First-principles data

Q: What does r²SCAN give for CsRhNp2S4 [Cmcm]?
A: The total magnetic moment per atom is 0.9 μB/atom.

Q: What does r²SCAN give for Sc3Rh2Sn [P4/mmm]?
A: The calculated bandgap energy is 0.0 eV.

Task: estimate the r²SCAN result for Tb2Co2I [P63/mmc].
Answer: Vzz at the Co nucleus 3.81 ×10²¹ V/m², EFG asymmetry (Co) 0.00, magnitude of e²qQ/h at the Co site 38.7 MHz, Co NQR frequency ν_NQR (highest line) 8.30 MHz, Vzz at the I nucleus 13.8 ×10²¹ V/m² and EFG asymmetry (I) 0.00

Q: What does r2SCAN+rVV10 shifted to the HSE06 gap give for Ba6Bi2AsN [P21/c]?
A: The calculated absorption onset energy minus bandgap is 0.30 eV, the absorption threshold for vertical transitions at α = 10 μm⁻¹ is 1.97 eV, the direct optical absorption coefficient α at λ = 589 nm is 15 per μm and the ideal solar conversion efficiency of a 0.5 micron thick PV cell without phonon-assisted absorption is 25.8 %.

Task: estimate the r²SCAN result for CaPdSb [P-6m2].
Answer: Vzz at the Ca nucleus 0.04 ×10²¹ V/m², Vzz at the Pd nucleus 11.7 ×10²¹ V/m², EFG asymmetry (Pd) 0.00, magnitude of e²qQ/h at the Pd site 186 MHz, Pd NQR frequency ν_NQR (highest line) 55.9 MHz and Vzz at the Sb nucleus 16.6 ×10²¹ V/m²

Task: estimate the r²SCAN result for Sc2TiCo2 [C2/c].
Answer: ħω_p 2.32 eV, rms Fermi velocity ⟨v_F²⟩^(1/2) 1.95 ×10⁵ m/s, ρ0λ product 19.0 ×10⁻¹⁶ Ω m², plasma frequency along the direction where it is lowest 2.02 eV, largest principal value of ωp 2.75 eV and ρλ along the most favorable axis 14.8 ×10⁻¹⁶ Ω m²

Task: estimate the r²SCAN result for Ta2Mn3Fe [R-3m] (remark: metallic, and in good metals electrons carry most of the heat).
Answer: Pugh's ductility index (B/G) 1.56, longitudinal sound velocity vL 5.23 km/s, transverse wave speed cT 3.08 km/s, average elastic wave velocity vm 3.41 km/s, θ_Debye 425 K and glass limit of κ_lat 1.1 W m⁻¹ K⁻¹

Task: estimate the r2SCAN+rVV10 result for LaBiSb2 [P4/mmm].
Answer: ε2 at 0.5 eV excluding the intraband (Drude) term 41, ε2 at 0.75 eV excluding the intraband (Drude) term 32, ε2 at 1 eV excluding the intraband (Drude) term 37, ε2 at 1.25 eV excluding the intraband (Drude) term 43, ε2 at 1.5 eV excluding the intraband (Drude) term 28 and ε2 at 2 eV excluding the intraband (Drude) term 22

Q: What does r²SCAN give for SrLaPt2P2 [P63/mmc]?
A: The ħω_p is 3.80 eV, the rms Fermi velocity ⟨v_F²⟩^(1/2) is 7.49 ×10⁵ m/s, the ρ0λ product is 26.4 ×10⁻¹⁶ Ω m², the plasma frequency along the direction where it is lowest is 0.56 eV, the largest principal value of ωp is 4.63 eV and the ρλ along the most favorable axis is 17.8 ×10⁻¹⁶ Ω m².

Q: What does r2SCAN+U give for Mn3W(PO4)6 [R3]?
A: The E_hull is 10 meV atom⁻¹ and the density is 3.66 g cm⁻³.

Q: What does r2SCAN+U give for CaMo3(BO3)4 [C2]?
A: The atomic volume is 11 Å³ per atom.

Task: estimate the r2SCAN+rVV10 result for CuInPoSe [I212121].
Answer: perceptual lightness L* 63, CIELAB a* (+ red, − green) 2, CIE b* 2 and colour coordinate C* (CIELAB) 3

Q: What does r²SCAN give for SrMg4Au [Pmma]?
A: The bandwidth of hyperbolic dispersion is 0.00 eV and the average imaginary part of the interband relative permittivity (800–2500 nm) is 37.

Q: What does r2SCAN+U give for MnSO3 [P21/c]?
A: The Pugh's ductility index (B/G) is 1.92, the longitudinal sound velocity vL is 4.50 km/s, the transverse wave speed cT is 2.50 km/s, the average elastic wave velocity vm is 2.78 km/s, the θ_Debye is 347 K and the glass limit of κ_lat is 0.93 W m⁻¹ K⁻¹.

Q: What does r²SCAN give for Sr4PaNp3N8 [R-3m]?
A: The mean Bader basin volume V_Bader of Sr is 17.4 Å³, the mean Bader basin volume V_Bader of Pa is 17.2 Å³, the mean Bader basin volume V_Bader of Np is 18.1 Å³ and the mean Bader basin volume V_Bader of N is 15.8 Å³.

Q: What does r2SCAN+rVV10 give for Cs2KEuCl6 [Fm-3m]?
A: The atomic volume is 35 Å³ per atom.

Q: What does r²SCAN give for HfZr12In3 [P4/mmm]?
A: The N(EF) is 0.93 per eV per atom.

Task: estimate the r²SCAN result for Ca3AuN [Pnma].
Answer: perceptual lightness L* 46, CIELAB a* (+ red, − green) 11, CIE b* -25 and colour coordinate C* (CIELAB) 27

Task: estimate the r²SCAN result for Zr4SnC2 [Cmcm].
Answer: ε2 at 3 eV excluding the intraband (Drude) term 14 and ε2 at 5 eV excluding the intraband (Drude) term 8.3

Task: estimate the r²SCAN result for AgPdGaO4 [Imma].
Answer: calculated smallest direct band-gap energy Eg,dir 0.70 eV

Q: What does r²SCAN give for YbFeRhGe2 [I-4m2]?
A: The Vzz at the Fe nucleus is -2.49 ×10²¹ V/m², the EFG asymmetry (Fe) is 0.00, the Vzz at the Rh nucleus is 0.96 ×10²¹ V/m², the EFG asymmetry (Rh) is 0.78, the Vzz at the Ge nucleus is 5.70 ×10²¹ V/m² and the EFG asymmetry (Ge) is 0.80.

Q: What does r2SCAN+rVV10 give for KPbInCl6 [P-31c]?
A: The atomic volume is 31 Å³ per atom.

Q: What does r²SCAN give for Zr3RhPt2Al3 [P-62m]?
A: The number of electrons in occupied 4d states per Zr atom is 2.9, the DOS-weighted average of E − EF over occupied Zr 4d states is -2.63 eV, the number of electrons in occupied 4d states per Rh atom is 8.4, the DOS-weighted average of E − EF over occupied Rh 4d states is -3.06 eV, the number of electrons in occupied 5d states per Pt atom is 8.8 and the DOS-weighted average of E − EF over occupied Pt 5d states is -4.24 eV.

Task: estimate the r²SCAN result for MgNiRh4Ga2 [P4/mmm].
Answer: magnitude of e²qQ/h at the Ni site 6.91 MHz, Ni NQR frequency ν_NQR (highest line) 3.45 MHz, Vzz at the Rh nucleus 1.07 ×10²¹ V/m² and EFG asymmetry (Rh) 0.52

Q: What does r²SCAN give for Zr2CuP [P21/m]?
A: The C46 is 12.9 GPa.

Q: What does HSE give for Ag2BiZnF8 [P2/m]?
A: The highest Ag on-site moment magnitude within atom-centered spheres is 0.34 Bohr magnetons.

Q: What does r²SCAN give for Sc3Co2Ge4 [C2/m]?
A: The formation energy is -0.7 eV atom⁻¹.

Q: What does r²SCAN give for Pd2AgAl3 [P4/mmm]?
A: The Vzz at the Pd nucleus is 0.71 ×10²¹ V/m², the EFG asymmetry (Pd) is 0.00, the magnitude of e²qQ/h at the Pd site is 11.3 MHz, the Pd NQR frequency ν_NQR (highest line) is 3.40 MHz, the Vzz at the Ag nucleus is -0.22 ×10²¹ V/m² and the EFG asymmetry (Ag) is 0.00.

Task: estimate the r2SCAN+rVV10 result for C9H12BrNO3S [P-1].
Answer: ΔE(VB1–VB2) 0.00 eV

Q: What does r2SCAN+rVV10 give for Rb3DyBi2Te6 [C2/m]?
A: The a-axis electron effective mass is 0.30 m0, the effective mass of electrons along the crystallographic b axis is 0.31 m0 and the me* (⊥ ab) is 7.1 m0.

Task: estimate the r2SCAN+rVV10 result for Cd4GeSe6 [Cc].
Answer: B0 38 GPa

Q: What does r2SCAN shifted to the HSE06 gap give for LaBS3 [Pna21]?
A: The absorption threshold for vertical transitions at α = 1 μm⁻¹ is 3.50 eV, the calculated absorption onset energy minus bandgap is 0.03 eV, the absorption threshold for vertical transitions at α = 10 μm⁻¹ is 3.87 eV, the direct optical absorption coefficient α at λ = 589 nm is 0.00 per μm and the ideal solar conversion efficiency of a 0.5 micron thick PV cell without phonon-assisted absorption is 1.3 %.